When Sn2ZnCdCs4 in C2/m, #12 is calculated with PBEsol, the mean distance from the Cs site to its 15 nearest neighbours is 4.225 Å.